Computed values

| crystal | space group | system | method | remark | result |
|---|---|---|---|---|---|
| In-Ga-Zn oxide (amorphous, 1:3:2 metal atomic ratio) | - | O atom (of a hydroxyl; neighbours Zn at 2.08 Å (which has 4 O), Zn at 2.08 Å (4 O), In at 2.17 Å (6 O); H at 0.987 Å; 0.99 Å from the defect) at interstitial H (charge +1; as a hydroxyl; nearest metals Zn at 2.5 Å, Zn at 2.5 Å, In at 2.6 Å, In at 2.7 Å and In at 2.8 Å), broadening = 1 eV, energy calibrated to expt. ZnO peak | LAK with a full core hole on r²SCAN geometries | not checked against measurements; a learned potential made the glass | O K-edge XAS cross section at the maximum of the sole peak 1.46 Mb |
| amorphous In-Ga-O with In:Ga = 3:1 | - | H atom (of a hydroxyl; nearest O at 0.988 and 1.94 Å; its O has Ga at 1.97 Å (which has 5 O), In at 2.13 Å (4 O), In at 2.60 Å (6 O)) at interstitial H (charge +1; as a hydroxyl; nearest metals Ga at 2.5 Å, In at 2.6 Å, In at 2.9 Å, In at 3.0 Å and In at 3.1 Å) | LAK on r²SCAN geometries | such values missed their lab check, which had only other elements; a learned potential made the glass | C_Q (e²qQ/h) of ²H 0.227 MHz; electric-field-gradient (EFG) asymmetry η 0.06 |
| amorphous In-Ga-Zn oxide (In:Ga:Zn = 1:3:6) | - | Ga atom (bonded to 4 O; 3.53 Å from the defect) at an O vacancy (charge 0; the missing O was bonded to 1 Ga and 3 Zn; nearest metals Ga at 1.6 Å, Zn at 1.6 Å, Zn at 2.1 Å, Zn at 2.4 Å and Ga at 3.4 Å) | LAK on r²SCAN geometries | such values missed their lab check; a learned potential made the glass | C_Q(⁷¹Ga) 15.5 MHz |
| elementary step *CH3CH2I → *CH3CHI + *H on Ir(111) in the presence of 1.9 adsorbed MeCp per nm² | - | periodic surface cell of 1.61 square nanometres | harmonic transition-state theory on r²SCAN+rVV10//rev-vdW-DF2 | the same calculation in rev-vdW-DF2 missed its lab check on clean surfaces' barriers; the barrier may be too high, as the path starts above the reactants' lowest state | 200 °C forward rate constant, log10(k/s⁻¹) 2.9; 300 °C forward rate constant, log10(k/s⁻¹) 4.6; 400 °C forward rate constant, log10(k/s⁻¹) 5.8; log10 k_b (s⁻¹ per site, unit coverages) at 300 °C 1.4 |
| Ru–ring bond cleavage in adsorbed Ru(cyclo[C(CHCH3)CHCHCHCHCH]) on Ru(0001), giving Ru* and cyclo[C(CHCH3)CHCHCHCHCH]* | - | - | harmonic transition-state theory on r²SCAN+rVV10//rev-vdW-DF2 | the same calculation in rev-vdW-DF2 missed its lab check on barriers; an adsorbate's ring lies on the surface, and has nearly left its metal | 200 °C forward rate constant, log10(k/s⁻¹) 8.1; 300 °C forward rate constant, log10(k/s⁻¹) 8.8; 400 °C forward rate constant, log10(k/s⁻¹) 9.4 |
| SiCl on Rh(100) | - | - | optB88-vdW//rev-vdW-DF2 | the same calculation in rev-vdW-DF2 missed its lab check | ΔE_f (vs. SiH4(g), HCl(g), H2(g)) -3.47 eV |
| 4H-SiC | P63mc | Zn on Si's site, on the hexagonal site of Si, net spin 2 μB at charge 0 and 1 μB at charge -1, in a metastable form at charge 0 and -1 | DFT-HSE06 | the spin is unsure; such values missed their lab check | reorganization energy in charge state 0, from the optimized geometry of charge state -1 0.30 eV; Huang–Rhys factor in charge state 0, starting from the geometry of charge state -1 5.4; accepting-mode phonon energy ħΩ for charge state 0, along the 0/-1 configuration coordinate 45 meV; reorganization energy in charge state -1, from the optimized geometry of charge state 0 0.29 eV; Huang–Rhys factor in charge state -1, starting from the geometry of charge state 0 4.7; accepting-mode phonon energy ħΩ for charge state -1, along the 0/-1 configuration coordinate 51 meV |
| amorphous HfO2 surface with 6.7 OH groups per nm² | - | band of the O-H stretch of weakly hydrogen-bonded OH bonded to two Hf (one mode per cell) at the reacting site after the step O-H* + O-HfCl3* → (O)2HfCl2* + HCl (earlier: HfCl4 binds at O-H and loses Cl as HCl), slab model with a cell area of 1.2 nm² | r²SCAN+rVV10 | such values missed their lab check in r2SCAN+rVV10; one small patch, and a learned potential made the glass; the product may have lower forms; rough for a hydrogen-bonded group | anharmonic vibrational frequency in the Morse approximation 3434 1/cm |